Simulation summary

1. Zn2Ca (space group Imma, No. 74): OFR2 enthalpy of formation -0.3 eV atom⁻¹ [experimental value: formation enthalpy = -22.5 kcal/mol (298 K)]
2. ordered Mg0.75Cd0.25 (space group P6_3/mmc, No. 194): vdW-DF3-opt2 enthalpy of formation -0.1 eV atom⁻¹ [experimental value: formation enthalpy = -22.6 kJ/mol for CdMg3, or -0.0586 eV/atom (298 K)]